Calculated properties

Within GGA-PBEsol, the band of the O-H stretch of OH bonded to Hf (the higher in wavenumber of 2 such; one mode per cell) at the reacting site after the step O-HfCl2(OH)* + H2O → O-HfCl(OH)2* + HCl (earlier: HfCl4 binds at O-H and loses Cl as HCl, then H2O replaces the grafted group's Cl with OH, releasing HCl) on low-cristobalite SiO2(101) (single-silanol coverage: 4.9 nm⁻²) (1.6 nm² per periodic cell) (remark: the product may have lower forms) is found to have an average interatomic distance in the bonds that stretch of 0.964 Å.